Simulation summary

monoclinic NbGaBa4O8 [P21/c] | r²SCAN shifted to the HSE06 gap | n∞ 1.96 | ε_inf 3.82 | real part of the complex refractive index at 589 nm 2.00 | static electronic birefringence 0.027 | birefringence Δn at 589 nm 0.029 | reciprocal dispersive power 34
orthorhombic Ni5SrP2 [Immm] | DFT (r2SCAN) | electric field gradient Vzz at Sr -1.01 ×10²¹ V/m² | η of the EFG at Sr 0.32 | absolute value of eQV_zz/h at the strontium nucleus 7.47 MHz | maximum strontium nuclear quadrupole resonance (NQR) frequency 1.23 MHz | electric field gradient Vzz at P 2.35 ×10²¹ V/m² | η of the EFG at P 0.93
monoclinic CuNi8Co4 [C2/m] | DFT (r2SCAN) | ρλ product along the least favorable axis 9.93 ×10⁻¹⁶ Ω m² | charge-current spin polarization Pj 82 %
orthorhombic BiInLa4N [Cmcm] | r²SCAN+rVV10 | magnetisation μ0M 0.022 T | spin polarization at the Fermi level 43 %